evGW0@PBEsol gives CaMg3Se4 (Cm) a theoretical band-gap energy of 4.08 eV.

CAM-B3LYP gives MgZnO2 (P-6m2) (+2.4% uniaxial strain along [1-100]) a theoretical band-gap energy of 6.00 eV. Measurements on Mg0.5Zn0.5O (alloy) find a band gap of 4.5 eV (film, metastable solid solution).